Simulation summary

crystal, symmetry, system, method, result, expt.
(110) LuPo surface, Fm-3m, slab thickness = 6.5 Å, hybrid DFT (HSE06), work function Φ 3.18 eV, -
Co2Ni4Pt, Imm2, -, DFT-PBEsol, electronic density of states near the Fermi level (within about 0.2 eV) 1.161 states/eV per atom; electron spin polarization in an energy window around EF -70.31 %; maximum site-projected spin moment 1.791 Bohr magnetons, -
Al2GaTe3, C2/m, "Cd substituting for Al (next to 1 Al and 3 Te), 1 out of 12", HSE06+D3(BJ), calculated largest spacing between adjacent energy levels near the Fermi level 1.072 eV; calculated energy separation between the highest filled and lowest empty states 0.207 eV; maximum site-projected spin moment 0.190 Bohr magnetons, -
A15 Nb3Pt, Pm-3n, "Ru substituting for Pt, 12.5% Ru substitution", SOGGA, electronic density of states near the Fermi level (within about 0.4 eV) 1.035 states/eV per atom, -
Ba2SH2, P-3m1, "(11-20) surface, 8.9 Å film", DFT-PBEsol, calculated Eg (direct) 2.197 eV, -
Cu2Sc2Sn, Cmmm, -, r²SCAN+SOC, electronic density of states near the Fermi level (within about 0.2 eV) 0.726 states/eV per atom, -
V2Al3, P4/m, "(110) surface, 8.5 Å film", DFT-PBEsol, electronic density of states near the Fermi level (within about 0.2 eV) 0.805 states/eV per atom, -
KF, Pm-3m, "O substituting for F, 1 in 16", ωB97X, calculated largest spacing between adjacent energy levels near the Fermi level 5.225 eV; calculated energy separation between the highest filled and lowest empty states 4.550 eV; net magnetic moment of the simulation cell (spin only) 1 Bohr magnetons; maximum site-projected spin moment 0.772 Bohr magnetons, "undoped KF (rock salt, Fm-3m): band gap 10.8 eV (mostly low-temperature values)"